N on Si's site near the interface of pseudomorphic Si0.75Ge0.25 on Si(001), 3.7 Å into the Si from interface 1, at a site bonded to 4 Si by r2SCAN (remark: one site in one model; shallow levels aren't counted) -> equilibrium charge state with EF = E_VBM of Si0.75Ge0.25 0.00 e, stable charge q at the Si0.75Ge0.25 conduction-band edge Fermi level position -1 e
a Ge vacancy near the interface of HfO2/SiO2 on Si0.75Ge0.25(001) strained to Si, 7.3 Å into the Si0.75Ge0.25 from interface 4, the lower (001) face of Si0.75Ge0.25 against SiO2, at a site bonded to 1 Ge + 3 Si by HSE06 (remark: one site in one model; shallow levels aren't counted; the defect moves or rebonds away from this site) -> equilibrium charge state with EF = E_VBM of Si0.75Ge0.25 0.00 e, stable charge q at the Si0.75Ge0.25 conduction-band edge Fermi level position -2 e
a Ge vacancy near the interface of SiO2 on Si0.75Ge0.25(110) strained to Si, 4.8 Å into the Si0.75Ge0.25 from interface 1, at a site bonded to 1 Ge + 3 Si by r2SCAN (remark: one site in one model; shallow levels aren't counted; a nearby site is lower; a lower state of another sort isn't counted; the carrier is trapped on other atoms nearby) -> equilibrium charge state with EF = E_VBM of Si0.75Ge0.25 0.00 e, stable charge q at the Si0.75Ge0.25 conduction-band edge Fermi level position -2 e